{"compound": "Sr₂SeO₅", "space_group": "No. 107", "method": "DFT (r2SCAN)", "remark": "signs depend on the cell's orientation", "ionic contribution to the electro-optic coefficient r33 [pm/V]": -2.23, "ionic contribution to the electro-optic coefficient r51 [pm/V]": 1.89, "ionic contribution to the electro-optic coefficient r13 [pm/V]": -0.10}
{"compound": "half-Heusler HfRhSb", "space_group": "No. 216", "method": "DFT (r2SCAN)", "phonon free energy at 50 K [meV atom⁻¹]": 28, "phonon free energy at 100 K [meV atom⁻¹]": 24, "phonon free energy at 200 K [meV atom⁻¹]": 5, "phonon free energy at 298 K [meV atom⁻¹]": -26, "phonon free energy at 600 K [meV atom⁻¹]": -164, "phonon free energy at 1000 K [meV atom⁻¹]": -406}
{"compound": "Ba₂Bi₂S₅", "space_group": "No. 12", "system": "at 300 kelvin", "method": "r2SCAN+rVV10", "κ_lat [W/m·K]": 1.2, "isotope-pure lattice thermal conductivity (LTC) [W/m·K]": 1.2, "phonon thermal conductivity for a grain size of 100 nm [W/m·K]": 0.97, "phonon thermal diffusivity [mm²/s]": 0.89, "isochoric heat capacity Cv [MJ/(m³ K)]": 1.33, "anharmonic linewidth/frequency (heat-capacity-weighted, %)": 6.8}
{"compound": "CuMgO₂", "space_group": "No. 141", "method": "DFT (r2SCAN)", "phonon free energy at 50 K [meV atom⁻¹]": 65, "phonon free energy at 100 K [meV atom⁻¹]": 64, "phonon free energy at 200 K [meV atom⁻¹]": 57, "phonon free energy at 298 K [meV atom⁻¹]": 43, "phonon free energy at 600 K [meV atom⁻¹]": -38, "phonon free energy at 1000 K [meV atom⁻¹]": -201}
{"compound": "CsAgCl₃", "space_group": "No. 139", "method": "HSE06 + spin-orbit coupling", "carrier concentration n = p in the undoped material at 300 K [per cm³]": 6e+20, "carrier concentration n = p in the undoped material at 600 K [per cm³]": 6.2e+20, "carrier concentration n = p in the undoped material at 900 K [per cm³]": 6.6e+20}
{"compound": "LiTaO₂", "space_group": "No. 194", "method": "DFT (r2SCAN)", "ωLO,max [cm⁻¹]": 720}
{"compound": "ZrO₂", "space_group": "No. 62", "system": "at 600 kelvin", "method": "DFT (r2SCAN)", "κ_lat [W/m·K]": 7.3, "isotope-pure lattice thermal conductivity (LTC) [W/m·K]": 7.3, "phonon thermal conductivity for a grain size of 100 nm [W/m·K]": 5.3, "phonon thermal diffusivity [mm²/s]": 2.3, "isochoric heat capacity Cv [MJ/(m³ K)]": 3.20, "anharmonic linewidth/frequency (heat-capacity-weighted, %)": 3.6}
{"compound": "Nd₂O₂S", "space_group": "No. 164", "method": "hybrid DFT (HSE06)", "ε_inf": 4.65, "index of refraction": 2.16, "birefringence": 0.001, "normal-incidence reflectance below the band gap": 0.134, "clamped-ion polarisability [Å³ per formula unit]": 12.2}